Calculated properties

| compound | space group | functional | formation energy [eV/atom] |
|---|---|---|---|
| Y3SnSb4 (yttrium tin antimonide) | #221 | PET-OMAD-S (machine-learned potential) | -0.84 |